TaTiPd₂Si₄ [Pm, monoclinic]; MACE-MPA-0 (machine-learned potential); V/N: 14.8 Å³/atom
HfTa₃Si₄ [Pmm2, orthorhombic]; SCAN; D(E) averaged from about 0.2 eV below to about 0.2 eV above EF: 0.369 states/eV per atom
Sr₂AlTaS₆ [C2/m, monoclinic]; GGA-PBEsol (remark: doubtful); hole eff. mass (directional harmonic avg.): 0.874 m_0
hexagonal-diamond germanium; r²SCAN; lowest zone-center optical phonon frequency (negative if imaginary): 57.99 cm⁻¹
FeBiCl [Pmn2₁, orthorhombic]; GGA-PBEsol; D(E) averaged from about 0.2 eV below to about 0.2 eV above EF: 0.780 states/eV per atom; spin polarization near the Fermi level: -50.47 %; largest local magnetic moment (spin contribution): 2.401 μ_B
HfTaC2 [P4/mmm], on the lattice of VTaC2; GGA-PBEsol; calculated band gap: 0.00 eV
C [Fd-3m]; LDA (remark: without LO-TO splitting); highest Γ-point phonon frequency: 1322 cm⁻¹ [measured: highest zone-centre phonon = 1332 cm⁻¹ (diamond, single crystal, T2g, Raman)]
NbTaSeTe₃ [P3m1, trigonal]; r²SCAN (remark: doubtful: it includes the strain energy of another functional's geometry); formation energy: -0.56 eV/atom